Q: What does HSE06 give for the (0001) surface of rhombohedral Mo2Ti3 (R-3m) (4.6 Å thick film) (remark: doubtful: it includes the strain energy of another functional's geometry)?
A: The surface formation energy is 2.40 J/m2.

Q: What does r²SCAN give for the (110) surface of tetragonal Co3ZrHf2 (P4/mmm) (8.8 Å thick film) (remark: doubtful)?
A: The surface formation energy is 2.15 J/m2.

Task: estimate the HSE12 result for Ti-site Co (CoTi) (15-fold site) in hexagonal Ti5Si3 (site fraction 1/20).
Answer: density of states within about 0.4 eV of the Fermi energy 0.372 states/eV per atom

Q: What does r²SCAN give for monoclinic ordered PtTe0.75Se1.25 (Pm) (remark: doubtful: it includes the strain energy of another functional's geometry)?
A: The ΔH_f is -0.35 eV/atom.

Q: What does MVS give for the (11-20) surface of rhombohedral AuSb (R-3m) (4.1 Å thick film)?
A: The work function φ is 4.65 eV.

Q: What does GGA-PBEsol give for orthorhombic LuYCl3F3 (Fmm2) (remark: doubtful: the cell and its end members may not have kept one structure)?
A: The ΔE_mix vs. Fm-3m YLuF6 and Fm-3m YLuCl6 is 6.477 meV/atom.

Q: What does HSE12 give for cubic InCoRhSc (F-43m)?
A: The density of states within about 0.4 eV of the Fermi energy is 0.161 states/eV per atom.

Task: estimate the GGA-PBEsol result for Al-site Mg (MgAl) (next to 8 Al and 4 Ti) in HfGa2-type Al2Ti (site fraction 1/16).
Answer: density of states within about 0.4 eV of the Fermi energy 0.470 states/eV per atom

Q: What does PET-OMAD-S (machine-learned potential) give for the (100) surface of Cd2Zn3SSe4 (C2) (18.2 Å film)?
A: The surface formation energy is 0.69 J/m2.

Q: What does PBEsol+SOC give for orthorhombic ZnAl2Ir6Nb3Ca3 (F222)?
A: The density of states within about 0.4 eV of the Fermi energy is 0.647 states/eV per atom and the ΔE_mix vs. I-4m2 CaNbIr2Al and I-4m2 CaNbIr2Zn is -4.283 meV/atom.

Task: estimate the HSE06 result for the (110) surface of tetragonal PtCo2 (I4/mmm) (9.3 Å thick film).
Answer: density of states within about 0.2 eV of the Fermi energy 0.331 states/eV per atom, spin polarisation of the electronic states near the Fermi level -14.11 % and maximum local spin moment 2.337 μ_B

Task: estimate the GGA-PBEsol result for hexagonal SnNi2Sb (P-6m2).
Answer: C13 95.99 GPa, C33 204.0 GPa, C44 85.01 GPa, ν_VRH 0.306, v_L (polycrystal) 4.867 km s⁻¹ and isotropic aggregate V_S 2.571 km s⁻¹

Task: estimate the MS-B86bl result for a (100) slab of Al2Ag4La (roughly 10 angstroms thick, using the ordered phase's crystallographic axes).
Answer: work function φ 3.70 eV

Task: estimate the r²SCAN result for Si-site Co (CoSi) in cubic Fe3Si (Fm-3m) (site fraction 1/8).
Answer: cell parameter a 5.633 Å, mean distance between the dopant and its 8 nearest neighbours 2.420 Å and change in cell volume per atom 0.628 %

Q: What does LDA give for MgZr3Pt2PdAl2 (Amm2)?
A: The density of states within about 0.2 eV of the Fermi energy is 0.571 states/eV per atom.

Task: estimate the r²SCAN result for In substituting for Al in CuAlI4 (I-4) (1 in 5).
Answer: substitutional energy 0.62 eV

Q: What does GGA-PBEsol give for tetragonal PdGaCu2Zr8 (P422)?
A: The ΔH_f is -0.30 eV/atom.

Task: estimate the r²SCANh result for Ta substituting for Ge in GeBi2Te4 (R-3m) (1 in 4).
Answer: computed maximum bandgap in the neighbourhood of the Fermi energy 0.421 eV, computed electronic gap between occupied and empty levels 0.168 eV, total spin magnetic moment of the cell 3 μ_B and maximum local spin moment 1.846 μ_B
As measured, undoped GeBi2Te4 (R-3m) has a band gap of 0.18 eV.

Task: estimate the HSE06 result for a neutral Sn vacancy defect (VSn) (site 2 of 5) in trigonal Sn5Cu2AgAu4 (P3m1) (36-atom simulation cell).
Answer: density of states within about 0.4 eV of the Fermi energy 0.321 states/eV per atom

Q: What does HSE12s give for the (11-20) surface of trigonal Mg2SrP2 (P-3m1) (6.4 Å thick film)?
A: The valence band maximum below the vacuum level is 4.49 eV.

Q: What does r²SCAN+SOC give for tetragonal Cu3Ag4 (I4mm) (remark: doubtful: it includes the strain energy of another functional's geometry)?
A: The ΔH_f is 0.08 eV/atom.

Q: What does GGA-PBEsol give for the (11-20) surface of trigonal Al2GdSi2 (P-3m1) (8.3 Å thick film)?
A: The density of states within about 0.2 eV of the Fermi energy is 0.628 states/eV per atom, the spin polarisation of the electronic states near the Fermi level is -13.43 % and the maximum local spin moment is 6.996 μ_B.

Task: estimate the SOGGA result for Ca4Cu2S3O3 (C2) (remark: doubtful: it includes the strain energy of another functional's geometry).
Answer: ΔH_f -1.71 eV/atom

Task: estimate the BEEF-vdW result for tetragonal Fe3Ta2La (P4/mmm) (remark: doubtful: it includes the strain energy of another functional's geometry).
Answer: ΔH_f 0.02 eV/atom